DFT results

Calculations on the (11-20) surface of Cd5S2Se3 [R3m] (4.2 Å thick layer) with HISS yield an electron affinity χ of 3.48 eV.

With hybrid DFT (HSE06), we obtain for the (11-20) surface of RbLaS2 [R-3m] (6.4 Å film) an electron affinity χ of 1.74 eV.

Calculations on a sheet of Sc2S3 [P-3m1] (2 layers) with rMS-RPBEl yield an electron affinity χ of 4.80 eV.

Calculations on the (010) surface of In4GaAs4Sb [Imm2] (8.6 Å thick layer) with DFT (PBEsol) yield an electron affinity χ of 4.06 eV.

With PBEsol+SOC, we obtain for the (100) surface of Rb2CrCl4 [I4/mmm] (5.0 Å film) an electron affinity χ of 3.79 eV.

With MVS, we obtain for the (11-20) surface of InAl3N4 [R3m] (6.4 Å film) an electron affinity χ of 3.43 eV.

With rev-vdW-DF2, we obtain for an atomically thin sheet of HfZrS4 [C2/c] (1 ML) an electron affinity χ of 5.39 eV.

With r2SCAN+D3(BJ), we obtain for the (100) surface of zinc metatitanate [P-1] (9.9 Å thick layer) an electron affinity χ of 3.20 eV.

Calculations on the (001) surface of Rb2CuCl2Br2 [Cmce] (10.7 Å thick layer) with DFT (PBEsol) yield an electron affinity χ of 5.54 eV.

With DFT-LDA, we obtain for a sheet of ZrSnS4 [P21/m] (1 layer) an electron affinity χ of 5.49 eV.

With HSE06+D3, we obtain for a sheet of Hf2S3Se [Pm] (1 layer) an electron affinity χ of 4.87 eV.

With DFT (PBEsol), we obtain for the (100) surface of BaMgBiF [P4/nmm] (7.0 Å thick layer) an electron affinity χ of 2.83 eV.

Calculations on the (100) surface of SrSnS2 [P21/m] (8.4 Å thick layer) with DFT (PBEsol) yield an electron affinity χ of 3.17 eV.

Calculations on the (11-20) surface of RbPbTlBr6 [P312] (3.8 Å thick layer) with DFT (PBEsol) yield an electron affinity χ of 4.53 eV.

Calculations on the (010) surface of La2YScO6 [P21/c] (8.9 Å film) with hybrid DFT (HSE06) yield an electron affinity χ of 1.77 eV.

Calculations on the (100) surface of In6P5As [C2] (12.5 Å thick layer) with hybrid DFT (HSE06) yield an electron affinity χ of 3.91 eV.